First-principles data

- excess Cs atom in non-crystalline Al<sub>2</sub>O<sub>3</sub>, charge +1, mean over cells: HSE06 on r2SCAN geometries (remark: not checked against measurements; a learned potential made the glass; a lower path may be missing) barrier to migrate 10 Å from its lowest site 5.76 eV
- single Ge impurity atom in fluorosilicate glass (FSG) (SiOF) with 7% F, charge +1, mean over cells: DFT (r2SCAN) (remark: not checked against measurements; the glass is a bond-switching model) barrier to migrate 10 Å from its lowest site 0.71 eV
- interstitial Rh in a-SiN:H with 20 at.% H, charge 0, mean over cells: PBEsol on r2SCAN geometries (remark: not checked against measurements; the glass is a bond-switching model; the guest binds to a flaw of the glass in some cells) barrier to migrate 10 Å from its lowest site 2.46 eV
- additional sodium atom in an amorphous Si-rich SiN:H matrix with 13 atomic percent hydrogen, charge +1, mean over cells: DFT (r2SCAN) (remark: not checked against measurements; the glass is a bond-switching model; a lower path may be missing) barrier to migrate 10 Å from its lowest site 2.30 eV
- added Ir atom in a-SiCN:H (H content 39 at.%), charge +1, mean over cells: DFT (r2SCAN) (remark: not checked against measurements; the glass is a bond-switching model; a lower path may be missing) barrier to migrate 10 Å from its lowest site 4.09 eV
- interstitial Zn atom in hydrogenated amorphous carbon (a-C:H) containing 36 at.% H, charge 0, mean over cells: DD-PBE0 on r2SCAN geometries (remark: not checked against measurements; the glass is a bond-switching model; a lower path may be missing) barrier to migrate 10 Å from its lowest site 2.17 eV
- one excess Cs atom in organosilicate low-k dielectric (SiCOH) with 1/4 of bridges as CH<sub>2</sub>, charge +1, mean over cells: PBEsol on r2SCAN geometries (remark: not checked against measurements; the glass is a bond-switching model; a lower path may be missing) barrier to migrate 10 Å from its lowest site 1.35 eV
- extra Ba atom in OSG (SiCOH) with a methyl group on every Si, charge +2, mean over cells: r2SCAN+rVV10 on r2SCAN geometries (remark: not checked against measurements; the glass is a bond-switching model; a saddle is unconfirmed) barrier to migrate 10 Å from its lowest site 1.36 eV